First-principles data

HISS run on aluminum nitride, substitutional C impurity at the N site, N↑ − N↓ equivalent to 1 μB at q = +4 and 0 μB at q = +3 (remark: it has rearranged away from the named sites; one charge is never the lowest (negative U); an unsure charge correction; such values missed their lab check) finished: vertical emission energy for radiative capture of an electron by the defect in charge state +4 = 4.33 eV, vertical valence-band-to-defect transition energy, initial charge +4 = 2.29 eV
LAK on r²SCAN geometries run on InGaZnO4 in the amorphous state, Zn atom (bonded to 5 O; 3.62 Å from the defect) at interstitial H (charge +1; as a hydroxyl; nearest metals Ga at 2.4 Å, Ga at 2.5 Å, In at 2.5 Å, In at 2.6 Å and Zn at 3.3 Å) (remark: such values missed their lab check; a learned potential made the glass) finished: ⁶⁷Zn quadrupolar coupling constant C_Q = -18.7 MHz